Calculated properties

rutile SnO2 (P42/mnm), Sb on Sn's site next to Zn on Sn's site, charge 0, spin 1/2, about Cs symmetry, nucleus: Zn with 6 O at 2.05 to 2.27 Å, part of the defect, 2.27 Å from the atom with the most spin by HSE06 (remark: the isotropic part lacks core polarization) -> isotropic part of the zinc-67 hyperfine coupling -4.83 MHz, b(⁶⁷Zn) (hyperfine convention A∥ = a + 2b) -0.19 MHz
wurtzite ZnO (P63mc), Li(Zn)–Li(Zn) center, charge -1, spin 1/2, about C1 symmetry, nucleus: Zn with 4 O at 1.94 to 1.99 Å, 1.99 Å from the atom with the most spin by PBEsol on HSE06 geometries (remark: the isotropic part lacks core polarization) -> isotropic part of the zinc-67 hyperfine coupling -15.8 MHz, b(⁶⁷Zn) (hyperfine convention A∥ = a + 2b) 2.91 MHz
3C-SiC, Zn(Si), 3C polytype, charge 0, spin 1, about C3v symmetry, nucleus: Zn with 4 C at 1.96 to 2.09 Å, part of the defect, 2.08 Å from the atom with the most spin by DD-PBE0 on HSE06 geometries (remark: the isotropic part lacks core polarization) -> isotropic part of the zinc-67 hyperfine coupling -36.8 MHz, b(⁶⁷Zn) (hyperfine convention A∥ = a + 2b) -5.83 MHz
bixbyite In2O3 (Ia-3), Zn(In)–Zn(In) center, charge -1, spin 1/2, on the In site with 6 O at a mean 2.18 Å and the In site with 6 O at a mean 2.19 Å, about C1 symmetry, nucleus: Zn with 6 O at 2.07 to 2.25 Å, part of the defect, 2.07 Å from the atom with the most spin by PBEsol on HSE06 geometries (remark: this charge is never the stable one; the isotropic part lacks core polarization) -> isotropic part of the zinc-67 hyperfine coupling -25.5 MHz, b(⁶⁷Zn) (hyperfine convention A∥ = a + 2b) 4.78 MHz
α-Al2O3 (R-3c), Zn on Al's site next to a vacancy of Al, charge -1, spin 3/2, about C1 symmetry, nucleus: Zn with 6 O at 1.93 to 2.18 Å, part of the defect, 4.69 Å from the atom with the most spin by r2SCAN on HSE06 geometries (remark: the ground state is unsure; the isotropic part lacks core polarization) -> isotropic part of the zinc-67 hyperfine coupling -10.7 MHz, b(⁶⁷Zn) (hyperfine convention A∥ = a + 2b) 2.75 MHz